Task: estimate the r²SCAN result for a (10-11)-oriented Ga3Y10Sb3 surface (P-62m) (YGa termination above YSb).
Answer: WF 3.40 eV

Task: estimate the r²SCAN result for a (30-1)-oriented Cr2NiS4 surface (C2/m) (2 S termination above NiCr2).
Answer: WF 5.57 eV

Q: What does r2SCAN+rVV10 give for the (010) surface of Sr2Bi3 (Pnna) (ending in SrBi over Bi)?
A: The WF is 3.40 eV.

Task: estimate the r²SCAN result for a (211)-oriented PdP3 surface (Im-3) (2 Pd termination above P).
Answer: WF 4.59 eV